{"formula": "ordered Ta₂In₀.₅Ga₀.₅", "sg": "No. 12", "xc": "r2SCAN", "⟨d⟩ from the Ta site to its 12 NNs [angstrom]": 2.982}